Computed values

Calculations on ordered Sc0.25In0.25Al0.5N (C2/m) (ε_biax = -1% in the (001) plane) with BLYP yield a computed band gap of 1.97 eV. With r2SCAN+D3(BJ), we obtain for ordered HgBr0.5I0.5 (P4_2cm) a formation energy of -0.11 eV per atom. With SG4, we obtain for gallium arsenide ([111] axis strained uniaxially by +1.2%) a computed smallest direct gap of 0.410 eV. In experiments on unstrained GaAs (sphalerite, F-43m), the band gap is 1.42 eV (298 K). With DFT (PBEsol), we obtain for CaY2Al9 (R-3m) a formation energy of -0.34 eV per atom. Calculations on CsRbMg3SiAs4 (P2) (+4.5% shear deformation between [010] and [100]) with HSE06 hybrid DFT yield a computed smallest direct gap of 1.790 eV. With AM05, we obtain for ZrNbAs (I4/mmm) (ε_biax = +1.6% in the (001) plane) a density of states within about 0.2 eV of the Fermi level of 0.530 states/eV per atom. Calculations on LaZnPO (R-3m) ([11-20] axis strained uniaxially by -3%) with DFT (PBEsol) yield an energy relative to the unstrained cell of 7.764 meV/atom and a uniaxial stress, positive in tension of -4.622 GPa. With PBEsol+DMFT, we obtain for YNi2Si2 (I4/mmm) a largest lasting moment of a d shell in the paramagnet of 0.079 μB, a largest instantaneous moment of a d shell of 0.985 μB and a mass enhancement of the quasiparticles of 1.175. With DFT-LDA, we obtain for NbNi2 (P6/mmm) (at the lattice parameters of MoNi2) a density of states within about 0.2 eV of the Fermi level of 1.184 states/eV per atom, a mean Fermi velocity of 3.570 10⁵ m/s and a largest spin moment on one atom of 0.000 μB. With PET-MAD-S 1.6+D3(BJ) (machine-learned potential), we obtain for ordered AuSI0.25Br0.75 (P1) a transverse speed of sound in a polycrystal of 1.349 km/s and an elastic Debye temperature of 150.0 K. With DFT (PBEsol), we obtain for KTlS (P3m1) a volume of 30.7 Å³ per atom. Calculations on Fr2KIBr2 (C2/m) with DFT (PBEsol) yield a computed band gap of 3.65 eV.